Within HSE, a regular Si–Si bond with a single additional H atom, near the SiO2/unstrained Si0.25Ge0.75(001) interface (0.7 Å deep in Si0.25Ge0.75, measured from interface 2) (remark: one site in one model; a metastable level; the passivant doesn't stay bonded at the defect; the defect moves or rebonds away from this site; its rebonding leaves an atom further out short of a bond; this method missed its lab check) is found to have an E_t − E_v (0/-1), Si0.25Ge0.75 of 0.31 eV.